Calculations on Y3NiIn2Al3 (P-62m) with optB86b-vdW yield an average DOS within approximately ±0.2 eV of the Fermi level of 0.361 states/eV per atom.

With r2SCAN, we obtain for BaSn2Te4Tl2 (C2/m, #12) a cell volume per atom of 37.1 Å3/atom.

With r2SCAN, we obtain for Al3N4Ti (Pm-3m, #221) an average DOS within approximately ±0.4 eV of the Fermi level of 0.168 states/eV per atom, a shear modulus (VRH average) of 215.0 GPa, a modulus of elasticity (Hill average) of 512.2 GPa, a maximum phonon frequency at Γ (simulation cell) of 697.8 cm^-1, an enthalpy of mixing ΔH_mix from the Fm-3m end members AlN and TiN of 171.1 meV atom⁻¹ and a VRH Poisson's ratio of 0.191.

With HSE06, we obtain for Cs2LiSb (F-43m, #216) a lowest zone-center optical phonon frequency (negative if imaginary) of 59.28 cm^-1.